DFT-HSE06 gives the (10-10) surface of ZnNiPdF6 in P-31c (ending in ZnF2 (out of ZnNiF4) over NiF2 (out of ZnNiF4) and Pd2F4, from the bulk band edges) an electron affinity of 3.8 eV.
DFT-HSE06 predicts that the (101) surface of melilite-type Dy2Be2GeO7 (top layer BeO (out of BeO2), then O (out of BeO2) and DyO, from the bulk band edges) (remark: 4f levels left out) has an electron affinity of 1.9 eV.
r2SCAN+rVV10 predicts that the (1-10) surface of C7H12Li2O11S in P-1, triclinic (top layer Li, then O and H, from the bulk band edges) has an electron affinity of 2.5 eV.
DFT-r2SCAN predicts that the (331) surface of cubic CaF2 (top layer F, then Ca, from the bulk band edges) has an electron affinity of -0.1 eV.
DFT-r2SCAN gives the (110) surface of cubic K2Sn2O3 (top layer a half-occupied layer of K2Sn2, then O, from the bulk band edges) an electron affinity of 0.5 eV.
DFT-HSE06 gives the (001) surface of FeS6F2 in P-1, triclinic (top layer S, then S and S, from the bulk band edges) an electron affinity of 3.3 eV.
DFT-HSE06 gives the (001) surface of fenaksite (KNaFeSi4O10) (top layer O, then O and NaFe, from the bulk band edges) an electron affinity of 2.2 eV.
DFT-r2SCAN predicts that the (110) surface of Ag2Al2SeS3 in C2, monoclinic (top layer Ag, then S and Ag, from the bulk band edges) has an electron affinity of 3.7 eV.